Calculations on the etch step (*Si)2(*SiF)SiF + HF(g) → (*Si)2SiF2 + *SiHF (HF breaking the Si-Si dimer bond) on Si(100)-(2×1):F with one F on each dimer atom (A = 1.18 nm² per surface cell) with transition-state theory on r²SCAN+rVV10 (remark: this method missed its lab check on barriers) yield a common logarithm of the reaction frequency per free site in s⁻¹ at 25 °C, gas supplied at 1 Torr of -15.5, a common logarithm of the reaction frequency per free site in s⁻¹ at 250 °C, gas supplied at 1 Torr of -7.5, a common logarithm of the reaction frequency per free site in s⁻¹ at 600 °C, gas supplied at 1 Torr of -3.1, a lg(k/s⁻¹) at 25 °C, reactant already adsorbed of -11.0, a lg(k/s⁻¹) at 250 °C, reactant already adsorbed of -0.9 and a lg(k/s⁻¹) at 600 °C, reactant already adsorbed of 4.5.

Calculations on the ligand transfer F* + SiCl4 → Cl* + SiFCl3, which hands Cl to a top Si atom (originally bonded to 3 O and 1 F) on α-cristobalite SiO2(101) with 4.9 F per nm² (1.63 nm² cell) with transition-state theory on RPBE//r²SCAN+rVV10 (remark: r2SCAN+rVV10 missed its lab check on barriers) yield a common logarithm of the reaction frequency per free site in s⁻¹ at 150 °C, gas supplied at 1 Torr of -30.3, a common logarithm of the reaction frequency per free site in s⁻¹ at 250 °C, gas supplied at 1 Torr of -24.3 and a common logarithm of the reaction frequency per free site in s⁻¹ at 350 °C, gas supplied at 1 Torr of -20.2.